{"compound": "SnSrLi2TeSe3", "space_group": "Cm", "method": "r2SCAN+D3(BJ)-ATM", "remark": "doubtful: it includes the strain energy of another functional's geometry", "formation energy [eV per atom]": -1.25}
{"compound": "Mn5Si", "space_group": "Cmmm", "method": "MS-B86bl", "remark": "doubtful: it includes the strain energy of another functional's geometry", "formation energy [eV per atom]": -0.10}
{"compound": "ordered Ga0.625Al0.375P", "space_group": "R3m", "method": "HSE06", "formation energy [eV per atom]": -0.60}
{"compound": "ordered GaAs0.2Sb0.8", "space_group": "I-4m2", "method": "PBEsol", "formation energy [eV per atom]": -0.14}
{"compound": "ordered CaZn1.5Cd0.5GaAl", "space_group": "C2", "method": "r2SCAN", "formation energy [eV per atom]": -0.34}
{"compound": "NiRhP", "space_group": "P4/nmm", "method": "PET-OMat-S (machine-learned potential)", "formation energy [eV per atom]": -0.66}
{"compound": "Al3CuCa3Si2", "space_group": "P-62m", "method": "r2SCAN", "formation energy [eV per atom]": -0.45}
{"compound": "Au3AgY2Mg2", "space_group": "I4mm", "method": "PET-MAD-S 1.6 (machine-learned potential)", "formation energy [eV per atom]": -0.64}
{"compound": "GaAl2Ni2V", "space_group": "I4/mmm", "method": "PET-OMat-S (machine-learned potential)", "formation energy [eV per atom]": -0.45}
{"compound": "Al2InNP2", "space_group": "I-4m2", "method": "PBEsol", "formation energy [eV per atom]": -0.48}
{"compound": "Mg2GaSn", "space_group": "I4/mmm", "method": "PBEsol", "formation energy [eV per atom]": -0.15}
{"compound": "NbTiGe", "space_group": "Ima2", "method": "MACE-MPA-0 (machine-learned potential)", "formation energy [eV per atom]": -0.49}
{"compound": "GaBPSb", "space_group": "I212121", "method": "r2SCAN", "formation energy [eV per atom]": -0.03}
{"compound": "Sn3Pb5", "space_group": "P-43m", "method": "HSE06", "formation energy [eV per atom]": 0.18}
{"compound": "CdLi4N2", "space_group": "R-3m", "method": "r2SCAN", "remark": "doubtful", "formation energy [eV per atom]": -0.35}
{"compound": "IrRuGeSi", "space_group": "Cmmm", "method": "r2SCAN", "formation energy [eV per atom]": -0.29}
{"compound": "LaIr2Zn2B", "space_group": "P4/mmm", "method": "AM05", "formation energy [eV per atom]": -0.52}
{"compound": "ScLa2", "space_group": "I4/mmm", "method": "PET-OMat-S (machine-learned potential)", "formation energy [eV per atom]": 0.07}
{"compound": "ordered RuTa0.5Nb0.5N2", "space_group": "P3m1", "method": "WC", "remark": "doubtful: it includes the strain energy of another functional's geometry", "formation energy [eV per atom]": -0.29}
{"compound": "SnSrO3", "space_group": "Imma", "method": "r2SCAN", "formation energy [eV per atom]": -2.48}
{"compound": "YLa3O", "space_group": "Pm-3m", "method": "PBEsol", "formation energy [eV per atom]": -1.19}
{"compound": "Ba2Sr2AsSbCl2", "space_group": "P2/m", "method": "MACE-MPA-0 (machine-learned potential)", "formation energy [eV per atom]": -1.65}
{"compound": "SnCo4Ag", "space_group": "F-43m", "method": "PBEsol", "formation energy [eV per atom]": 0.22}
{"compound": "ZnCaPH", "space_group": "R-3m", "method": "SevenNet-l3i5 (machine-learned potential)", "formation energy [eV per atom]": -0.70}
{"compound": "SnAg4Au", "space_group": "C2/m", "method": "HSE06", "formation energy [eV per atom]": -0.04}
{"compound": "Ba2LiNS", "space_group": "P4/mmm", "method": "r2SCAN", "remark": "doubtful: two programs disagree under PBEsol", "formation energy [eV per atom]": -1.23}
{"compound": "HfNbRuCu", "space_group": "Pmmm", "method": "MACE-MPA-0 (machine-learned potential)", "formation energy [eV per atom]": -0.21}
{"compound": "As2Se3", "space_group": "Pnma", "method": "r2SCAN+rVV10", "formation energy [eV per atom]": -0.10, "experiment": "As2Se3 (phase not stated): formation enthalpy -24.5 kcal/mol (298 K)"}
{"compound": "Al5N2As2Sb", "space_group": "R3m", "method": "r2SCAN+SOC", "remark": "doubtful: it includes the strain energy of another functional's geometry", "formation energy [eV per atom]": -0.41}
{"compound": "GaNi2Zr2Sb", "space_group": "I-42d", "method": "PBEsol", "formation energy [eV per atom]": -0.76}
{"compound": "InPtSc", "space_group": "P-62m", "method": "r2SCAN", "formation energy [eV per atom]": -1.04}
{"compound": "ordered Sr0.5Ca0.5Ag", "space_group": "Fm-3m", "method": "PET-MAD-S 1.6 (machine-learned potential)", "formation energy [eV per atom]": -0.25}